First-principles data

| compound | space group | method | result |
|---|---|---|---|
| Cs2MgI2Br2 | I4/mmm | r2SCAN+rVV10 | field gradient Vzz (Cs) -2.80 ×10²¹ V/m²; field gradient's asymmetry (Cs) 0.00; quadrupole coupling size (Cs) 0.232 MHz; highest NQR line (Cs) 0.050 MHz; field gradient Vzz (Mg) -1.07 ×10²¹ V/m²; field gradient's asymmetry (Mg) 0.00 |
| Cs₃SnTe₃ | C2/c, monoclinic | r2SCAN+rVV10 | field gradient Vzz (Sn) -4.14 ×10²¹ V/m²; field gradient's asymmetry (Sn) 0.55 |